Simulation summary

1. uncovered (0001) face of ruthenium, band of the C-H stretch of CH3 bonded to N (the 4th highest in wavenumber of 7 such; 5 modes per cell) at the reacting site after the step Ta(NMe2)5 → Ta(NMe2)4* + NMe2*, 1.0 nm² cell: GGA-PBEsol (remark: another conformer than in r2SCAN+rVV10; the product may have lower forms) average interatomic distance in the bonds that stretch 1.112 Å
2. α-quartz SiO₂(101̄0) with 7.6 vicinal silanols per nm², band of the antisymmetric C-H stretch of CH3 bonded to Si (6 modes per cell) at the reacting site after the step O-H* + SiMe3(NMe2) → O-SiMe3* + HNMe2, 1.3 nm² cell: rev-vdW-DF2 (remark: the product may have lower forms) average interatomic distance in the bonds that stretch 1.102 Å
3. bare Mo(110), band of the antisymmetric Mo-O stretch of O bonded to three Mo (the higher in wavenumber of 2 such; one mode per cell) at the reacting site after the step OMe* → O* + CH3* (earlier: OMe is adsorbed alone), 1.1 nm² cell: r²SCAN+rVV10 (remark: the product may have lower forms) average interatomic distance in the bonds that stretch 2.040 Å, interatomic force constant along the bond axis, from the Cartesian Hessian 8.1 eV/Å²
4. NH₂/NH-terminated β-Si₃N₄(0001) (6.0 NH₂ nm⁻², 6.0 NH nm⁻²), band of the N-H stretch of weakly hydrogen-bonded NH bonded to two Si (one mode per cell) at the reacting site before the step N-H* + N-HfCl3* → (N)2HfCl2* + HCl (earlier: HfCl4 binds at N-H and loses Cl as HCl), 1.5 nm² cell: rev-vdW-DF2 average interatomic distance in the bonds that stretch 1.024 Å
5. adsorbate-free Si(001)-(2x1), band of the Si-H stretch of SiH bonded to B, C and two Si (one mode per cell) at the reacting site after the step BH3(g) → BH2* + H* (at the two atoms of one dimer (bare Si and bare C)), 2.4 nm² cell: r²SCAN+rVV10 (remark: the product may have lower forms) average interatomic distance in the bonds that stretch 1.505 Å, interatomic force constant along the bond axis, from the Cartesian Hessian 14.7 eV/Å²
6. aminated monoclinic HfO₂(001) with surface densities of 3.8 bridging NH₂/nm² and 3.8 bridging OH/nm², band of the Hf-N stretch of NH bonded to two Hf and Mo (mixed with the antisymmetric Hf-O stretch of OH bonded to two Hf; bend of OH bonded to two Hf and Mo; one mode per cell) at the reacting site after the step N-H* + MoO2Cl2 → N-MoO2Cl* + HCl, 1.1 nm² cell: r²SCAN+rVV10 (remark: the product may have lower forms) average interatomic distance in the bonds that stretch 2.158 Å, interatomic force constant along the bond axis, from the Cartesian Hessian 6.7 eV/Å²
7. Si₀.₅Ge₀.₅(100) with every dimer's Si capped by OH and its Ge by H, the OH groups on alternate sides of the row, band of the Si-O stretch of OH bonded to Si (mixed with the bend of OH bonded to Si; motion of the slab's own bonds; the lower in wavenumber of 2 such; 3 modes per cell) at the reacting site before the step O-H* + HfCl4 → O-HfCl3* + HCl, 1.2 nm² cell: GGA-PBEsol (remark: one random arrangement of the alloy) average interatomic distance in the bonds that stretch 1.670 Å
8. hydroxylated (0001) surface of α-Al₂O₃ at a bridging OH coverage of 15.3 nm⁻², band of the O-H stretch of hydrogen-bonded OH bonded to two Al (the higher in wavenumber of 2 such; one mode per cell) at the reacting site after the step O-SiMe3* + AlMe3 → O-AlMe2* + SiMe4 (earlier: SiMe3(NMe2) binds at O-H and loses NMe2 as HNMe2), 1.4 nm² cell: r²SCAN+rVV10 (remark: the product may have lower forms) average interatomic distance in the bonds that stretch 0.958 Å, interatomic force constant along the bond axis, from the Cartesian Hessian 49.9 eV/Å², length of the H···C hydrogen bond 2.14 Å